When In₂O₃ (space group Ia-3) with 6.25% of the In atoms replaced by Ce (1.9×10²¹ cm⁻³) (periodic array of neutral dopants, site beside 6 O, at the undoped r2SCAN lattice, site symmetry 2) is calculated with r²SCAN (remark: not checked against measurements; another form is close in energy, and other methods may prefer it), the mean Ce nearest-neighbour bond length is 2.302 Å, the minimum nearest-neighbour distance of Ce is 2.232 Å, the largest first-shell Ce–neighbor separation is 2.359 Å, the off-centre displacement of cerium is 0.02 Å, the total magnetization per dopant atom is 0.67 Bohr magnetons and the mean undoped-host bond length at the substitution site is 2.189 Å.